* 4H-SiC, Si-site vanadium neighboring the C self-interstitial, 4H polytype, charge +1, spin 1, on the quasi-cubic site of Si, about C3v symmetry, nucleus: V with 5 C at 1.75 to 2.24 Å and 3 Si at 2.58 Å, part of the defect and with the most spin: PBEsol on HSE06 geometries (remark: not checked against measurements; the ground state is unsure) ⁵¹V nuclear quadrupole coupling constant (NQCC) 7.73 MHz